Simulation summary

1. perovskite CaTiO3 with 1 Ba for Ca and 1 Hf for Ti in 8 formula units, one quasi-random cell, stress-free, space group P1: DFT-LDA (remark: not checked against measurements) calculated bandgap 2.49 eV
2. a-In-Ga-O (cation ratio In:Ga = 1:5), O atom (bonded to 2 In and 2 Ga; 3.39 Å from the defect) at interstitial H (charge -1; as a hydroxyl; nearest metals Ga at 2.5 Å, Ga at 2.5 Å, Ga at 2.6 Å, Ga at 2.6 Å and Ga at 2.9 Å): LAK on r²SCAN geometries (remark: such values missed their lab check; a learned potential made the glass; metals trap two of the electrons, and in HSE06 such forms are almost never as stable as charge +1; includes a lasting rearrangement of the glass) ¹⁷O quadrupolar coupling constant C_Q -2.71 MHz
3. bare Ir(111) surface, band of the C-C stretch of CH bonded to two C and Co (mixed with the bend of CH bonded to two C and Co; the higher in wavenumber of 2 such; 2 modes per cell) at the reacting site after the step CoCp(CO)2 → Co(C5H5)(CO)* + CO*, 1.0 nm² cell: rev-vdW-DF2 (remark: the product may have lower forms) average interatomic distance in the bonds that stretch 1.430 Å
4. adsorbate-free amorphous Al₂O₃, etch step CH2F2(g) → CH2F (on 1 Al and 1 O) + F (on 1 Al) (CH2F2 breaking its C-F bond), 1.11 nm² cell: r²SCAN+rVV10 (remark: not checked against measurements; one patch of a glass that a learned potential made) energy barrier from the adsorbed reactants to the transition state 1.08 eV, transition-state energy relative to the separated reactants 0.28 eV, reverse barrier 3.08 eV
5. ZnInGaO₄ in #160, point defect N_O, ordered model, (3 Ga + 1 Zn)-coordinated O site, neutral, 1 unpaired electron, 1e20 defects/cm³: r²SCAN + T-matrix and Boltzmann transport (remark: this method missed its lab check; leaves out scattering by the defect's spin or reorientation; the real, disordered material conducts heat much less well) mode-averaged phonon scattering rate at 1.5 THz due solely to defect-induced mass disorder 0.00040 ns⁻¹
6. C-type Sc₂O₃, helium interstitial migration, path: the lowest for long-range travel, charge 0: HSE (remark: not checked against measurements) diffusion barrier 1.10 eV, migration volume (positive if pressure raises the barrier) 2.2 Å^3, minimum ∂Em/∂ε_biax over orientations, (001) plane, tensile strain positive -45 meV/%, dE_m/dε for in-plane biaxial strain, (001) plane (ε > 0 in tension, max. over orientations) 3 meV/%, smallest signed change in migration barrier per unit tensile strain over all orientations, uniaxial stress along [110] -45 meV/%, maximum strain derivative of the migration barrier over orientations, uniaxial stress along [110] (tensile strain positive) 11 meV/%
7. adsorbed AlH₂(CH₂CHCH₂) on Al-terminated NiAl(100): detailed balance with unit sticking on rev-vdW-DF2 (remark: this method missed its lab check on binding energies; some starts fell apart, so it may be short-lived) log10 k_des (s⁻¹) at 200 °C -15.7, log10 k_des (s⁻¹) at 300 °C -9.6, log10 k_des (s⁻¹) at 400 °C -5.4
8. TaN in #187, argon interstitial migration, at rest Ar takes a site of N and pushes that atom out, at the highest saddle for diffusion along [001], Ar next to 3 N and 6 Ta: r²SCAN q_Bader(Ar) -0.57 e, volume of the Ar atom's Bader basin 10.4 Å^3
9. 4H-SiC, Mg_Si-Be_Si associate, on the quasi-cubic site of Si and the quasi-cubic site of Si, net spin 0 μB at charge -2 and 1 μB at charge -3, in a metastable form at charge -3: r²SCAN (remark: the spin is unsure; the pair isn't bound at some charges; such barriers missed their lab check, and real ones can be far lower) height of the crossing point above the initial-state minimum in the configuration coordinate diagram, electron capture at q = -2 0.62 eV, Marcus electron-capture barrier, q = -2 1.10 eV
10. the reaction SiH2I2* → SiHI2* + H* on Ru/Si-terminated CsCl-type RuSi(110) precovered with 6.2 CO per nm², 0.97 nm² cell: harmonic transition-state theory on rev-vdW-DF2 (remark: this method missed its lab check on clean surfaces' barriers; it may split as it lands) log10 of the forward rate coefficient in s⁻¹ at 200 °C 7.3, log10 of the forward rate coefficient in s⁻¹ at 300 °C 8.2, log10 of the forward rate coefficient in s⁻¹ at 400 °C 8.9
11. B occupying a lattice site of Si with additional H near the interface between a film of HfO₂ and its Si(001) substrate, 8.6 Å into the Si from interface 1, the upper (001) face of Si against HfO2: TASK (remark: one site in one model; one charge is only metastable; the passivant doesn't stay bonded at the defect; the same calculation in HSE06 missed its lab check) thermodynamic charge-state transition energy (-1/-2) from the top of the silicon valence band 1.47 eV
12. In-Ga-Zn oxide (amorphous, 5:1:3 metal atomic ratio), O atom (neighbours Ga at 1.88 Å (which has 3 O), In at 2.05 Å (5 O), In at 2.18 Å (6 O); 2.96 Å from the defect) at an O vacancy (charge 0; the missing O was bonded to 1 In, 1 Ga and 1 Zn; nearest metals Ga at 1.4 Å, Zn at 1.6 Å, In at 2.1 Å, Zn at 3.3 Å and Zn at 3.4 Å), 1 eV broadening, energy scale calibrated to ZnO's measured peak: r²SCAN with a full core hole (remark: not checked against measurements; a learned potential made the glass) maximum cross-section σ_max of the 1st of 3 O K-edge absorption peaks 0.87 Mb, σ_abs at O K-edge peak 2 of 3 0.90 Mb, σ_peak (O K-edge XAS, peak 3 of 3) 0.31 Mb
13. cuprite (Cu₂O), Cl_O-Cl_O associate, in its lowest form at each charge: HSE (remark: not checked against measurements) hydrostatic strain-induced shift in formation energy for charge state q = 0 at ΔV/V = -1.5% -38 meV, hydrostatic strain-induced shift in formation energy for charge state q = 0 at ΔV/V = +1.5% 9 meV, formation energy relative to the unstrained crystal at -2% biaxial strain in the (001) plane, most stable orientation, defect charge 0 -35 meV, formation energy relative to the unstrained crystal at +2% biaxial strain in the (001) plane, most stable orientation, defect charge 0 -22 meV, E_form(ε = -1%) − E_form(ε = 0), uniaxial σ ∥ [110], q = 0, lowest-energy orientation -54 meV, E_form(ε = +1%) − E_form(ε = 0), uniaxial σ ∥ [110], q = 0, lowest-energy orientation -37 meV
14. zinc-blende GaAs in F-43m, interstitial Ta, charge +2, 3 unpaired electrons, no free-carrier scattering: r²SCAN + T-matrix and Boltzmann transport (remark: this method missed its lab check on dopants that give free carriers; the defect's scattering is probably a little low; leaves out scattering by the defect's spin or reorientation) critical defect concentration for a 10% drop in κL at 300 K 7.3e+18 per cm³, critical defect concentration for a 50% drop in κL at 300 K 9.6e+19 per cm³
15. all-amorphous Al₂O₃-on-InGa₃Zn₂O₈ stack, added S atom (bonded to 3 O at 1.50 to 1.60 Å; 0.3 Å into the amorphous InGa3Zn2O8 from the interface) at an O vacancy with added S (charge +6; 0.3 Å into the amorphous InGa3Zn2O8 from the interface) in a stack: r²SCAN ΔSCF on HSE06 geometries (remark: atoms' shifts narrowly missed their lab check; one small model of the interface; includes a wider rearrangement of the stack; an unsure alignment; atoms move off their sites; the passivant doesn't stay bonded at the defect) S 2p3/2 core-electron binding energy (CEBE) relative to Ev of amorphous InGa₃Zn₂O₈, after one-point calibration to experiment 166.30 eV
16. HfO₂ in #29, F_O-C_O associate, charge 0, spin 1/2, on the O site with 3 Hf at a mean 2.10 Å and the O site with 4 Hf at a mean 2.18 Å, about C1 symmetry, nucleus: Hf with 6 O at 2.07 to 2.30 Å and 1 C at 2.23 Å, 2.23 Å from the atom with the most spin: HSE (remark: this charge is never the stable one; the electron may be partly the host's own) local spin population from Voronoi analysis 0.047 electrons, atomic s spin population ρs (PAW sphere) 0.002 electrons, l = 1 component of the spin population in the atom's PAW sphere 0.007 electrons, d contribution to the site's PAW-sphere spin magnetisation 0.033 electrons
17. TiCl₄* + SiH₃* → TiCl₃* + SiH₃Cl* on the Si/Ti-terminated C54-TiSi₂(131) surface, Miller indices referred to axes a < b < c: harmonic transition-state theory on RPBE//rev-vdW-DF2 (remark: the saddle has no imaginary mode on a rigid slab; the barrier may be too low, as DFT didn't follow the whole path) log10 of the forward rate constant in site⁻¹ s⁻¹ at 200 °C and unit coverages 0.2, log10 of the forward rate constant in site⁻¹ s⁻¹ at 300 °C and unit coverages 2.5, log10 of the forward rate constant in site⁻¹ s⁻¹ at 400 °C and unit coverages 4.0, log10 of the backward rate constant in site⁻¹ s⁻¹ at 300 °C and unit coverages -0.7
18. reaction (CH3)2NNH2* → N(CH3)2* + NH2* on Ru(0001) precovered with 1.3 hfac per nm², 1.59 nm² cell, hfac: hexafluoroacetylacetonate: optB88-vdW//rev-vdW-DF2 (remark: the same calculation in rev-vdW-DF2 missed its lab check on clean surfaces' barriers) transition-state energy relative to the adsorbed reactant 0.48 eV
19. ordered Hf₀.₅Zr₀.₅O₂ in #7, Hᵢ-V_O associate, on the O site with 2 Hf + 2 Zr neighbours at a mean 2.19 Å, net spin 0 μB at charge -1 and 1 μB at charge -2, in a metastable form at charge -2: HSE (remark: such energies were too low in their lab check) vertical excitation energy from the defect level to the CBM, initial charge state -2 1.14 eV
20. CoSi2 in Fm-3m, H migration by the interstitial mechanism, no tunneling: PBEsol + harmonic transition-state theory on rescaled r²SCAN geometries and vibrations (remark: not checked against measurements) log₁₀ D (D in m²/s) at 100 °C -10.4, log₁₀ D (D in m²/s) at 400 °C -8.8, log₁₀ D (D in m²/s) at 800 °C -8.1, activation energy for diffusion from the Arrhenius slope at 400 °C 0.26 eV, base-10 logarithm of the Arrhenius prefactor for diffusion in m²/s at 400 °C -6.9
21. uncovered (110) surface of TiO₂ with the rutile structure, ordered monolayer of the carboxylic acid C11H5F17O2 (R-COOH → RCOO* + H*, R = 1H,1H,2H,2H-perfluorodecyl, H* on a surface anion): rev-vdW-DF2 (remark: not checked against measurements; sensitive to the slab's thickness; a small difference, which magnifies errors) energy change per molecule added on taking the packing density from 2.09 to 2.61 per nm² (negative if energy is released) -2.3 eV
22. alpha-quartz SiO₂ in #154, Hf_Si-Hf_Si associate, charge -1, spin 1/2, about C1 symmetry, nucleus: O with 1 Si at 1.58 Å and 1 Hf at 1.95 Å, 3.7 Å from the atom with the most spin: HSE ¹⁷O principal hyperfine coupling constant (smallest in magnitude) -24.5 MHz, intermediate-magnitude principal value of the ¹⁷O hyperfine tensor -25.7 MHz, ¹⁷O A-tensor eigenvalue of largest magnitude -34.3 MHz, core-polarization contribution to the ¹⁷O isotropic hyperfine coupling constant 1.63 MHz
23. IrSi in #62, point defect Pd_Si: optB86b-vdW on r²SCAN geometries (remark: not checked against measurements) solution energy of Pd relative to bulk Pd and bulk Si 2.87 eV
24. otherwise hydrogen-saturated 2×1 silicon (001) surface, band of the umbrella of GeH3 bonded to Ge (one mode per cell) at the reacting site after the step GeH4(g) → GeH3* + H* (at the two atoms of one dimer (bare Si and bare Ge)), 2.4 nm² cell: r²SCAN+rVV10 (remark: not checked against measurements; the product may have lower forms) per-cell infrared absorption intensity for light polarized normal to the surface 110 km/mol